Computed values

Formula  System  Method  Remark  Result
Pd$_{2}$Si–CdSe(0001) interface  -  r2SCAN with HSE06 band edges  this method failed a lab check: a barrier's change between two contacts on one III–V crystal; this method failed a lab check: a barrier's change between two nitrides or other such compounds on Si or Ge  electron barrier 0.13 eV; hole barrier 1.29 eV
TiGe$_{2}$(010)/Ge(001) interface with Ga substituted for Ge  1.24×10¹⁴ per cm²  HSE06 hybrid DFT  the contact is strongly strained; an idealized interface; the same calculation in r2SCAN failed its lab check  segregation energy (from the interior of Ge) -0.57 eV; segregation energy (from the interior of TiGe2) -0.15 eV; partition energy (inside TiGe2 less inside Ge) -0.42 eV